Computed values

ScCuZn₂ intermetallic (#225) / r²SCAN / formation energy from the elements: -0.28 eV per atom